Calculated properties

CH<sub>3</sub>CH<sub>2</sub>OH* → CH<sub>2</sub>CH<sub>2</sub>OH* + H* on Mo(110) already carrying 3.6 × 10¹⁴ PF<sub>3</sub>/cm², supercell area of 1.12 nm² | harmonic transition-state theory on rev-vdW-DF2 (remark: this method missed its lab check on clean surfaces' barriers; any barrier to entering the layer is left out) | log10 of the reactive sticking coefficient at 300 °C, neglecting site blocking by the layer 0.0
bond scission in CH<sub>3</sub>OH* to give CH<sub>3</sub>* and OH* on Ru(10-15) with a pre-existing C<sub>2</sub>H<sub>5</sub> adlayer of density 5.9 nm⁻², supercell area of 1.35 nm² | harmonic transition-state theory on RPBE//rev-vdW-DF2 (remark: the layer has a lower arrangement that the search missed; the search may have missed a lower arrangement of the layer) | log10 of the reactive sticking coefficient at 300 °C, neglecting site blocking by the layer -25.9
reaction Rh(EtCp)(chd)* → Rh(cyclo[C(CHCH3)CHCHCHCH])(chd)* + H* on Rh(111) precovered with 5.7 NH per nm², 1.57 nm² cell, chd: 1,3-cyclohexadiene | harmonic transition-state theory on optB88-vdW//rev-vdW-DF2 (remark: the same calculation in rev-vdW-DF2 missed its lab check on clean surfaces' barriers; the barrier may be too high, as the path starts above the reactants' lowest state; any barrier to entering the layer is left out; may be too fast, as any rise to the separated fragments isn't counted) | log10 of the reactive sticking coefficient at 300 °C, neglecting site blocking by the layer -6.1